First-principles data

We ran PET-MAD-S 1.6 (machine-learned potential) on trigonal As2Ga6P3Sb (space group P3m1) and found that its atomic volume is 22.4 Å³ per atom.

We ran r2SCAN on trigonal AgAl4Cu (space group P3m1) (remark: doubtful) and found that its average DOS within approximately ±0.2 eV of the Fermi level is 0.333 states/eV per atom.

When BiSbTe3 (space group C2/m) is calculated with vdW-DF2, the heat of formation is -0.16 eV/atom.

When MgNi2In (space group P63/mmc) is calculated with PBEsol, the Voigt–Reuss–Hill shear modulus is 47.69 GPa, the polycrystalline Young's modulus (Hill) is 125.6 GPa, the ΔE (vs. Fm-3m phase) is 29.88 meV per atom, the Poisson's ratio ν_H in the Hill approximation is 0.317, the polycrystalline longitudinal elastic wave velocity v_l is 4.984 km s⁻¹ and the transverse acoustic velocity v_T in polycrystalline form is 2.579 km s⁻¹.

When chalcopyrite N2SnZn is calculated with GW (G0W0@r²SCAN), the calculated E_g (direct) is 0.946 eV.

When trigonal ordered InP0.5As0.5 (space group P3m1) (+1.2% (0001) biaxial strain) is calculated with PBEsol, the softest optical mode frequency at q = 0 (negative if unstable) is 36.20 cm⁻¹.

We ran HSE06 on tetragonal LaP2Zn2 (space group I4/mmm) and found that its average DOS within approximately ±0.2 eV of the Fermi level is 0.235 states/eV per atom, its Voigt–Reuss–Hill shear modulus is 43.93 GPa, its polycrystalline Young's modulus (Hill) is 111.8 GPa, its C11 is 178.6 GPa, its C12 is 46.10 GPa and its C13 is 36.79 GPa.

We ran HSE06 on trigonal Ba3HfO9TiZr (space group P3m1) (+2% (0001) biaxial strain) and found that its a is 5.929 Å, its length of lattice vector c is 7.039 Å, its ρ is 6.768 g/cc, its mean nearest-neighbor separation is 2.213 Å, its d_min(Ti–first shell) is 2.001 Å and its longest Ti bond length in the first coordination shell is 2.009 Å.

We ran PET-MAD-S 1.6 (machine-learned potential) on rhombohedral Al7As3P2Sb2 (space group R3m) (+3% (10-10) biaxial strain) and found that its atomic volume is 25.0 Å³ per atom.

We ran AM05 on monoclinic C2CrN4Nb4V (space group Cm) (-1.5% (100) biaxial strain) and found that its average DOS within approximately ±0.4 eV of the Fermi level is 0.387 states/eV per atom.

When rhombohedral ordered Ge0.25Si0.75 (space group R-3) (uniaxially strained by +0.5% along [0001]) is calculated with optB86b-vdW, the average DOS within approximately ±0.2 eV of the Fermi level is 0.098 states/eV per atom.

When trigonal NiO6SrTe (space group P312) (+3.6% (0001) biaxial strain) is calculated with r2SCAN (remark: without LO-TO splitting), the ω_max(Γ) is 679 cm⁻¹.